Calculated properties

compound	symmetry	method	mean atomic volume [Å3/atom]
Cd4TeSe3	P-43m	DFT (LDA)	28.7
Sc2InN3	Immm	MACE-MPA-0 (machine-learned potential)	11.9
In2AlGa2As4Sb	Cm	DFT-PBE	27.4
HfNb3Ti2C6	C2/m	PET-OMat-S (machine-learned potential)	11.2